Computed values

PBE0-D3(BJ) run on gas-phase reaction SiH3(NHMe) → SiH3 + NHMe (remark: not checked against measurements) finished: bond dissociation enthalpy, ΔH_298 = 379.7 kJ mol⁻¹, ΔrS(298 K, 1 bar) = 156 J/(mol K)
r2SCAN+rVV10//rev-vdW-DF2 run on reaction Al(CH3)(Cp)* → Al(CH3)* + (Cp)* on Al-terminated Al3Ta(110) (remark: the same calculation in rev-vdW-DF2 missed its lab check; the saddle has no imaginary mode on a rigid slab) finished: forward barrier Ea,fwd, referenced to the adsorbed reactant = 0.33 eV
r2SCAN meta-GGA run on amorphous form of InGaZnO4, O atom (bonded to 2 In and 2 Zn; to 2 In and 1 Zn without the defect; 2.93 Å from the defect) at an O vacancy (charge +2; the missing O was bonded to 2 Ga and 1 Zn; nearest metals Ga at 2.1 Å, Zn at 2.2 Å, Ga at 2.6 Å, Zn at 3.0 Å and In at 3.2 Å) (remark: such values missed their lab check; a learned potential made the glass) finished: NQCC C_Q for ¹⁷O = 2.31 MHz, electric-field-gradient (EFG) asymmetry η = 0.36
ωB97X-D3(BJ) run on gaseous Y(SiH3)Cl2, name: dichloro(silyl)yttrium finished: d(Y–Si) = 2.857 angstrom, distance from the yttrium centre to a ligand chlorine atom = 2.432 angstrom, angle subtended at Y by two Cl atoms = 125 deg, minimum Cl-Y-Si angle = 117 deg, largest ∠Cl–Y–Si = 118 deg
HSE06-D3//r2SCAN+rVV10 run on HfCl4 on the rutile SnO2(110) facet, hydroxylated with 4.7 terminal and 4.7 bridging OH per nm², undissociated, 0.78 molecules/nm² (remark: not checked against measurements; depends on the slab's thickness) finished: adsorption energy (negative if bound) = -2.13 eV
r2SCAN meta-GGA run on aluminum nitride AlN [P6_3mc, No. 186], (01-12) surface, structure: wurtzite, slab: 18.3 Å, cut: stepped, surface cell: 6.21 × 7.96 Å, cell angle: 67°, site: N on one of the two faces, depth below the outermost atom: 0.05 Å (remark: may depend on the slab's thickness) finished: q_Bader = -2.36 e, minimum N-Al distance = 1.768 angstrom
scalar-relativistic r2SCAN run on Sc + Y system (two neutral atoms in free space), lowest-energy electronic solution found finished: highest occupied molecular orbital energy at a separation of 0.25 Å = -3.49 eV, highest occupied molecular orbital energy at a separation of 0.3 Å = -4.27 eV, highest occupied molecular orbital energy at a separation of 0.35 Å = -3.80 eV, highest occupied molecular orbital energy at a separation of 0.4 Å = -3.49 eV, highest occupied molecular orbital energy at a separation of 0.45 Å = -3.54 eV, highest occupied molecular orbital energy at a separation of 0.5 Å = -3.74 eV
PBE0-D3(BJ)//ωB97X-D3(BJ) run on gas-phase electron–InClBr2 collision process yielding the InBr2⁺ fragment ion, a neutral Cl atom and 2 free electrons (remark: not checked against measurements) finished: thermodynamic energy threshold E_thr at 0 K = 11.39 eV
r2SCAN meta-GGA run on amorphous In-Ga-Zn oxide (In:Ga:Zn = 1:1:2), O atom (bonded to 3 In and 1 Zn; 2.97 Å from the defect) at an O vacancy holding one H (charge -1; as H on metal; the missing O was bonded to 2 In and 2 Zn; nearest metals In at 1.7 Å, Zn at 1.9 Å, Zn at 2.0 Å, Zn at 2.6 Å and Zn at 3.3 Å) (remark: not checked against measurements; a learned potential made the glass; it may ionize in a larger cell; metals trap two of the electrons, and in HSE06 such forms are almost never as stable as charge +1; includes a lasting rearrangement of the glass; without the cell's charged background, about 0.2 eV higher per unit of positive charge; with the core hole its sign may differ) finished: ΔEB(O 1s, initial state) with respect to the pristine-film O average = 0.08 eV, O 1s binding energy shift in the initial-state approximation, relative to the same atom without the defect = -0.17 eV
r2SCAN meta-GGA run on amorphous Ga2O3, Ga atom (bonded to 4 O; 2.65 Å from the defect) at interstitial H (charge -1; as a hydroxyl; nearest metals Ga at 2.5 Å, Ga at 2.5 Å, Ga at 2.6 Å, Ga at 2.7 Å and Ga at 2.7 Å) (remark: such values missed their lab check; a learned potential made the glass; metals trap two of the electrons, and in HSE06 such forms are almost never as stable as charge +1; includes a lasting rearrangement of the glass; the sign means little, as η is near 1) finished: ⁷¹Ga QCC (C_Q) = -12.1 MHz, electric-field-gradient (EFG) asymmetry η = 0.95
PBEsol on rescaled r2SCAN geometries run on vanadium silicide VSi2 [P6_222, No. 180], freestanding (0001) thin film (t = 0.84 nm), 4 ML, T = 300 K, I ∥ [10-10] (remark: not checked against measurements) finished: width-normalised Sharvin conductance GSh/W = 4.82 G₀/nm, Sharvin conductance per unit cross section GSh/A = 0.444 ×10¹⁵ S/m², ballistic conductance per unit area normalised by its bulk value = 1.05, relative conductivity σ/σ_bulk (constant-τ approximation, same τ for both) = 1.22, ratio of majority-spin to total ballistic conductance = 45 %
ωB97M-V//ωB97X-D3(BJ) run on gaseous TiCl3(NH3), name: amminetrichlorotitanium finished: cation relaxation energy (E_relaxed − E_neutral geometry) = -0.45 eV, negative-ion energy change on relaxing from the neutral's geometry = -0.60 eV
B3LYP-D4/C-PCM run on first intermediate in the aqueous cleavage of the Hf-O bond of Hf(OH)3-OSi(OH)3 (a cluster model of a silicate of Hf) by F⁻, 3 further explicit waters, etchant at 1 mol/L, a path on which the metal first binds the new group; at this point: with the bond whole and a new group other than water on the metal finished: d(Hf–O) for the bond to the leaving group = 2.046 angstrom, Hf-F bond length (entering group) = 2.033 angstrom, angle subtended at the central atom by the added group and the leaving group = 171 deg
RPBE run on regular Ge-O bond near the interface of GeO2 on Ge(001), 1.4 Å into the amorphous GeO2 from interface 1, total charge 0, reaction: Ge-O + HF → Ge-F + H-O (remark: one path at one site in one model; may include a change elsewhere in the stack; the bonds that change differ from those named; more than one step, with one saddle converged; not checked against measurements) finished: energy at the top of the minimum-energy path relative to the unreacted neutral site and isolated HF = 0.77 eV
DFT (PBEsol) run on Sc-doped antipolar orthorhombic Pbca Hf0.5Zr0.5O2 with 6.25% Sc on the cation sites and 1.56% charge-compensating O vacancies on the O sites, on a (111) polar-phase template at -3% epitaxial strain, in its own energetically favored orientation, one Hf15Zr15Sc2O63 quasirandom configuration (remark: not checked against measurements) finished: smallest of the three pseudocubic lattice parameters = 4.964 angstrom, intermediate axis length of the pseudocubic unit cell = 5.016 angstrom, longest pseudocubic lattice constant = 5.166 angstrom
PBEsol + non-self-consistent spin-orbit coupling on rescaled r2SCAN geometries run on niobium silicide NbSi2 [P6_222, No. 180], freestanding (0001) thin film (t = 0.88 nm), 4 ML, T = 300 K, I ∥ [11-20] (remark: not checked against measurements) finished: width-normalized ballistic conductance at ΔEF = -0.2 eV = 6.00 G₀/nm, width-normalized ballistic conductance at ΔEF = -0.1 eV = 7.02 G₀/nm, width-normalized ballistic conductance at ΔEF = +0.1 eV = 6.77 G₀/nm, width-normalized ballistic conductance at ΔEF = +0.2 eV = 5.84 G₀/nm